{"compound": "Ir3Co4", "space_group": "R3m", "system": "+2% uniaxial strain along [1-100]", "method": "r2SCAN meta-GGA", "density of states within about 0.2 eV of the Fermi level [states/eV per atom]": 0.953, "spin polarisation near the Fermi level [%]": -41.22, "largest spin moment on one atom [μB]": 2.034}
{"compound": "Hf4Pd4TlInSb2", "space_group": "I-4", "method": "PET-OMat-S+D3(BJ) (machine-learned potential)", "remark": "without LO-TO splitting", "highest zone-center phonon frequency [cm-1]": 203}
{"compound": "C2 Mg1 N2 Se2", "space_group": "P2₁/c", "method": "HSE06+D3", "theoretical band gap [eV]": 4.03}
{"compound": "RuPt2AgCu4", "space_group": "R-3m", "system": "+1.5% biaxial strain in the (11-20) plane", "method": "DFT (PBEsol)", "lattice constant c [Å]": 20.90, "density [g/cm³]": 13.19, "mean distance to the nearest neighbour [Å]": 2.564, "shortest distance from Pt to its first shell of neighbours [Å]": 2.556, "longest distance from Pt to its first shell of neighbours [Å]": 3.050, "strain normal to the (11-20) plane [%]": -1.273}
{"compound": "O3 Sb4", "space_group": "R3̄m", "method": "rev-vdW-DF2", "density of states within about 0.2 eV of the Fermi level [states/eV per atom]": 0.222}
{"compound": "WHf2O6", "space_group": "C2", "method": "HSE06 hybrid DFT", "theoretical smallest direct gap [eV]": 2.079}
{"compound": "Ta₇Cu₆ intermetallic", "space_group": "R3̄m", "system": "+1.5% (0001) biaxial strain", "method": "rMGGAC", "density of states within about 0.4 eV of the Fermi level [states/eV per atom]": 0.753}
{"compound": "Hf₄N₃ (hafnium nitride)", "space_group": "R3̄m", "system": "+3% (0001) biaxial strain", "method": "LAK", "density of states within about 0.2 eV of the Fermi level [states/eV per atom]": 0.282}
{"compound": "LaVSe₄ (lanthanum vanadium selenide)", "space_group": "I4₁/a", "method": "r2SCAN meta-GGA", "mean electron effective mass [m_e]": 1.73}
{"compound": "C₈H₁₉AlCl₂N₂", "space_group": "P2₁", "method": "DD-RSH-CAM+SOC", "theoretical smallest direct gap [eV]": 7.864}
{"compound": "Ag6CdIn", "space_group": "P4/mmm", "method": "DFT-LDA", "density of states within about 0.2 eV of the Fermi level [states/eV per atom]": 0.288}
{"compound": "As5 Ga3 In5 Sb3", "space_group": "R3m", "system": "+2.4% (0001) biaxial strain", "method": "r2SCAN meta-GGA", "lattice constant a [Å]": 4.434, "lattice constant c [Å]": 84.23, "density [g/cm³]": 5.290, "mean distance to the nearest neighbour [Å]": 2.634, "longest distance from As to its first shell of neighbours [Å]": 2.692, "strain normal to the (0001) plane [%]": -1.302}
{"compound": "C₁₂H₁₀Cl₂HgN₂O₄", "space_group": "P1̄", "method": "vdW-DF-cx", "remark": "doubtful", "hole mass (harmonic mean over directions) [m_e]": 2.077}
{"compound": "SbIn3S4Te2", "space_group": "Cm", "system": "-1.6% uniaxial strain along [001]", "method": "DFT (PBEsol)", "theoretical band gap [eV]": 1.32}
{"compound": "KTl₂TaSe₄ (potassium thallium tantalum selenide)", "space_group": "I4̄2m", "method": "GAM", "hole mass (harmonic mean over directions) [m_e]": 1.316, "elastic constant C11 [GPa]": 36.86, "elastic constant C12 [GPa]": 6.95, "elastic constant C13 [GPa]": 7.77, "elastic constant C33 [GPa]": 26.41}
{"compound": "WMo₃VC₅ (tungsten molybdenum vanadium carbide)", "space_group": "Amm2", "system": "-2% [001] uniaxial strain", "method": "DFT (PBEsol)", "density of states within about 0.2 eV of the Fermi level [states/eV per atom]": 0.371, "energy relative to the unstrained cell [meV/atom]": 6.595, "uniaxial stress, positive in tension [GPa]": -10.12}
{"compound": "LaMnAl₆ intermetallic", "space_group": "P4/mmm", "method": "DFT (PBEsol)", "density [g/cm³]": 3.891, "mean distance to the nearest neighbour [Å]": 2.607, "lattice constant a [Å]": 4.216, "lattice constant c [Å]": 8.541, "mean distance from the La site to its 16 nearest neighbours [Å]": 3.397}
{"compound": "RuIrNi₂Cu₈ intermetallic", "space_group": "I4/mmm", "method": "r2SCAN meta-GGA", "density [g/cm³]": 10.81, "mean distance to the nearest neighbour [Å]": 2.504, "lattice constant a [Å]": 3.620, "lattice constant c [Å]": 21.54, "mean distance from the Ir site to its 12 nearest neighbours [Å]": 2.621}
{"compound": "C28H14S2", "space_group": "P-1", "method": "PBEsol+D3(BJ)", "remark": "doubtful", "mean electron effective mass [m_e]": 8.58}
{"compound": "GdNiO₂ (gadolinium nickel oxide)", "space_group": "P4/mmm", "system": "under 8 GPa", "method": "r²SCAN+SOC", "density of states within about 0.2 eV of the Fermi level [states/eV per atom]": 0.129, "largest spin moment on one atom [μB]": 6.734, "largest orbital moment on one atom, in size [μB]": 0.057}
{"compound": "Sr₂RhCdN (strontium rhodium cadmium nitride)", "space_group": "P4/mmm", "method": "MS0", "volume [Å³/atom]": 23.1}
{"compound": "Rb3 Se1 Ta1 Te3", "space_group": "R3m", "method": "r2SCAN meta-GGA", "volume [Å³/atom]": 42.2}
{"compound": "HfAu2", "space_group": "I4/mmm", "system": "at 6 GPa", "method": "DFT (PBEsol)", "volume [Å³/atom]": 17.3}
{"compound": "germanium oxide", "space_group": "C2/m", "expt.": "GeO2 (amorphous): optical gap = 5.6 eV (absorption edge, fused glass)", "method": "HSE06 hybrid DFT", "theoretical band gap [eV]": 5.60}
{"compound": "FeAg₃F₇ (iron silver fluoride)", "space_group": "Cmmm", "system": "applied [100]–[001] shear of +5.4%", "method": "WC", "density of states within about 0.4 eV of the Fermi level [states/eV per atom]": 0.513, "spin polarisation near the Fermi level [%]": 35.96, "largest spin moment on one atom [μB]": 3.972}
{"compound": "Al2 Co1 Mn1 Ni2 Ti2", "space_group": "P4̄m2", "system": "with the lattice vectors of Ti₂MnRh₂CoAl₂", "method": "r2SCAN meta-GGA", "density of states within about 0.2 eV of the Fermi level [states/eV per atom]": 0.616}
{"compound": "HfSiO4", "space_group": "F-43m", "system": "+1.2% uniaxial strain along [110]", "expt.": "unstrained HfSiO4 (phase not stated): electronic permittivity = 3.8", "method": "DFT (PBEsol)", "lowest optical phonon at the zone centre (negative if imaginary) [cm⁻¹]": 48.34, "mean electronic relative permittivity": 2.257, "long-wavelength refractive index (mean over directions)": 1.502}
{"compound": "C5 Fe1 O5", "space_group": "C2/c", "system": "under 3 GPa", "method": "r²SCAN+rVV10", "mean electron effective mass [m_e]": 3.41}
{"compound": "In3Ga4P3As4", "space_group": "R3m", "method": "PET-OMat-S (machine-learned potential)", "remark": "without LO-TO splitting", "highest zone-center phonon frequency [cm-1]": 345}
{"compound": "Ba3 O2 P2 Se6", "space_group": "P3̄m1", "method": "DFT (PBEsol)", "formation energy [eV/atom]": -1.52}
{"compound": "O8 S2 Zr1", "space_group": "C2/m", "method": "r2SCAN meta-GGA", "hole mass (harmonic mean over directions) [m_e]": 4.548}
{"compound": "cadmium silicon diphosphide chalcopyrite", "system": "+1.5% (001) biaxial strain", "method": "MACE-MPA-0 (machine-learned potential)", "volume [Å³/atom]": 22.1}